First-principles data

At the RPBE//rev-vdW-DF2 level, the reaction NiO(CH2CHCH2)* → NiO* + CH2CHCH2* on Ni(111) (remark: this method puts whole depositions too far uphill) shows a reaction energy (each species adsorbed separately) of 0.66 eV.